Within r2SCAN+rVV10, C16H16N4O3 (P-1, no. 2) is found to have a distance between the nearest hydrogen and oxygen atoms of 1.01 angstrom, a distance between the nearest carbon and hydrogen atoms of 1.08 angstrom, a distance between the nearest carbon and nitrogen atoms of 1.16 angstrom, a distance between the nearest carbon and oxygen atoms of 1.25 angstrom, a first-neighbor distance r(N–N) of 1.28 angstrom and a first-neighbor distance r(C–C) of 1.37 angstrom. Na3Cd2OsO6 (sodium cadmium osmium oxide) (C2/m, no. 12) was studied in r2SCAN, where its distance between the nearest osmium and oxygen atoms equals 1.98 angstrom, its distance between the nearest cadmium and oxygen atoms equals 2.31 angstrom and its distance between the nearest sodium and oxygen atoms equals 2.33 angstrom.